DFT results

When tetragonal Fe₂Cu₂Sr₃O₅Se₂ [I4/mmm, No. 139] is calculated with r2SCAN meta-GGA, the atomic volume is 15.1 Å^3/atom.
We ran DFT (PBE) on monoclinic CrCd₂SbO₆ [P2₁/c, No. 14] and found that its atomic volume is 11.7 Å^3/atom.
We ran r2SCAN meta-GGA on Eu4PdPt3 [Pm] and found that its atomic volume is 24.4 Å^3/atom.
We ran r2SCAN meta-GGA on orthorhombic CoSi [Pnma, No. 62] and found that its atomic volume is 11.5 Å^3/atom.